{"formula": "Al₃Se₂S", "case": "nanosheet", "xc": "DFT-PBEsol", "ionization potential [eV]": 5.95}
{"formula": "MoSTe", "case": "nanosheet", "xc": "revPBE+SOC", "remark": "doubtful", "ionization potential [eV]": 5.76}
{"formula": "molybdic oxide (MoO₃)", "case": "nanosheet", "xc": "HSE06@PBE", "ionization potential [eV]": 9.58}
{"formula": "bismuth(III) telluride (Bi₂Te₃)", "case": "nanosheet", "xc": "DFT-PBE", "ionization potential [eV]": 5.44}